| formula | space group | system | functional | nearest-neighbour distance of Mn in the bulk, charge state -1 [angstrom] | net charge on the manganese atom from Löwdin population analysis, for the bulk defect with total charge -1 [e] | Hirshfeld magnetic moment of Mn in the bulk in charge state -1 [Bohr magnetons] |
|---|---|---|---|---|---|---|
| AlAs | F-43m | Mn on Al's site at the As core of the perfect 60° dislocation, Burgers vector 1/2⟨110⟩, line along ⟨110⟩, glide plane (111), core structure: glide set, with a 5/7 ring and a single period, one defect per 16.1 Å of line | r2SCAN | 2.51 | 1.09 | 4.40 |